We ran binary-encounter-Bethe (BEB) theory on Hartree-Fock orbitals with an ωB97M-V threshold on gaseous TaCl4(OPh) (name: tetrachloro(phenoxo)tantalum) (remark: not checked against measurements; Hartree-Fock's electronic state may differ from DFT's) and found that its σ_max (total electron-impact ionization) is 28.1 Å² and its electron kinetic energy at the ionisation cross-section peak (E_peak) is 76 eV.